Calculated properties

* gaseous TaH, name: tantalum monohydride: ωB97X-D3(BJ) (remark: a ground state's spin is unsure) internuclear separation R(Ta–H) 1.749 Å